Simulation summary

monoclinic In₂Si₂O₇ (P2₁/c, no. 14); DD-RSH-CAM with spin-orbit coupling; calculated Eg 6.46 eV
KMgF₃ (110) covered by In (101); r²SCAN+rVV10 (remark: this method failed a lab check: a work of adhesion's change between two substrates); work of interfacial separation per unit area 0.340 J/m^2; work of adhesion (lesser of the work of separation and twice the metal surface energy) 0.341 J/m^2; angle of contact 110 degrees